Simulation summary

Task: estimate the rev-vdW-DF2 result for the band of the wag of CH2 bonded to C and Ru (mixed with the bend of OH bonded to two Al; 2 modes per cell) at the reacting site after the step Ru(dmbd)(CO)3 → Ru(dmbd)(CO)2* + CO (dmbd = 2,3-dimethylbutadiene) on hydroxylated α-Al2O3(0001), with 15.3 bridging OH per nm² (1.4 nm² cell) (remark: such values missed their lab check in r2SCAN+rVV10; the product may have lower forms).
Answer: intensity-weighted mean harmonic frequency 947 cm⁻¹

Task: estimate the PBEsol result for the band of the antisymmetric W-F stretch of F bonded to Ru and W (the higher in wavenumber of 2 such; one mode per cell) at the reacting site before the step WF5* → WF4* + F* (earlier: WF6 dissociates at its bond to F) on Ru(0001) with no preadsorbed species (1.0 nm² surface cell) (remark: such values missed their lab check in r2SCAN+rVV10).
Answer: wave number (harmonic) 477 cm⁻¹

Task: estimate the r2SCAN+rVV10 result for the band of the Ge-H stretch of GeH bonded to three Si (one mode per cell) at the reacting site before the step Cl* + H* → HCl(g) (at two neighbouring top atoms (Ge-Cl and Ge-H)) on otherwise H-terminated Si(111) (1.2 nm² surface cell).
Answer: wave number (harmonic) 2078 cm⁻¹, anharmonic wavenumber estimated from a Morse potential 1999 cm⁻¹ and ν̃_harm with H replaced by ²H 1479 cm⁻¹

Task: estimate the RPBE at r2SCAN's lattice result for the Hᵢ–Vac_Sb center in gallium antimonide (charge +2, C3v symmetry, local vibrational mode: the 2nd highest of 2, a bend or wag of H across its bond to Ga, 2-fold degenerate).
Answer: harmonic vibrational frequency (64-site supercell, single k-point) 437 cm⁻¹